Simulation summary

(101) face of alpha-cristobalite SiO2 carrying 4.9 hydroxyls per square nanometre as single silanols, surface O atom (bonded to H and Si, and to Zr of the adsorbate; level with the adsorbate-free surface's top heavy atom) beside the adsorbed product of the step O-Zr(C5H5)(NMe2)2* + H → O-Zr(C5H5)(NMe2)* + HNMe2 (earlier: ZrCp(NMe2)3 binds at O-H and loses NMe2 as HNMe2), adsorption density 0.61 nm⁻²; PBEsol ΔSCF on r2SCAN+rVV10 geometries (remark: its lab check passed, but had no case like this; the product may have lower forms; less sure, as electrons probably drifted into a level that the hole pulls down); BE(O 1s) relative to E_vac of the surface prior to adsorption (single-line experimental calibration) 539.08 eV; O 1s relative binding energy (substrate line set to zero) 1.14 eV